First-principles data

At the r²SCAN level, Rb2LiInBr2Cl4 (P-1) (remark: doubtful) shows a direction-averaged hole mass mh (harmonic mean) of 2.077 m_0. At the r2SCAN-L level, tetragonal YNbO4 (I4_1/a) (+2.4% biaxial strain in the (001) plane) shows an E_strained − E_unstrained of 12.93 meV/atom and a direction-averaged in-plane stress σip (positive for tension) of 7.085 GPa. According to MACE-MPA-0 (machine-learned potential), CrFe2Rh (I4/mmm) has an elastic constant C44 of 122.8 GPa, a Voigt-Reuss-Hill Poisson ratio ν_VRH of 0.259, a longitudinal acoustic velocity (polycrystalline average) of 5.449 km s⁻¹, a shear sound speed (polycrystalline) of 3.108 km s⁻¹ and a Debye temperature from elastic constants of 443.8 K. According to PET-OMAD-S (machine-learned potential), In2AlGa3P6 (P1) has a formation energy per atom of -0.35 eV atom⁻¹. At the HSE06+D3 level, LuScS2BrCl (Pmm2) shows a frequency of the highest optical mode at Γ in the computed cell of 356.0 cm-1 and a mixing energy relative to LuScS2Br2 and LuScS2Cl2 in the Pmm2 structure of 4.360 meV/atom. According to WC, AlRhF6 (R-3) has a V/N of 11.4 Å³/atom. At the LDA level, Ca3PBr3 (Pm-3m) shows an elastic constant C44 of 17.91 GPa, a Voigt-Reuss-Hill Poisson ratio ν_VRH of 0.256, a longitudinal acoustic velocity (polycrystalline average) of 4.916 km s⁻¹, a shear sound speed (polycrystalline) of 2.816 km s⁻¹ and a Debye temperature from elastic constants of 312.5 K. At the PET-OMAD-S (machine-learned potential) level, TiIrAuCu (Pmmm) shows a bulk modulus B of 205 GPa. At the HSE level, TiRh2Li (P4/mmm) (remark: without LO-TO splitting) shows an ω_max(Γ) of 487 cm-1. According to PET-MAD-S 1.6 (machine-learned potential), TiV3Mo2Ru2N4 (C2) has a bulk modulus B of 237 GPa. At the HSE level, MgLa2YN (P4/mmm) shows a formation energy per atom of -0.24 eV atom⁻¹. At the r²SCAN level, MgSbS2Br (C2/m) shows a V/N of 23.8 Å³/atom.